With PET-OMat-S (machine-learned potential), we obtain for a (001)-oriented orthorhombic W-Mo compound WMo2 surface [Fmmm, No. 69] (20.2 Å thick film) a surface energy γ of 2.80 J/m².